1. Heusler Co₂MnSi, Ge incorporated on the Si sublattice, on 1 of 8 sublattice sites: PET-OMat-S (machine-learned potential) substitution energy 0.79 eV